First-principles data

Formula & Space group & Theory & Result \\
\hline
rhombohedral perovskite PrNiO$_{3}$ & - & PBEsol+SOC & net magnetic moment μ 0.36 μ_B/atom \\
SrZnC$_{2}$O$_{6}$ & R$\bar{3}$ & DFT-r2SCAN & formation energy -2.02 eV per atom \\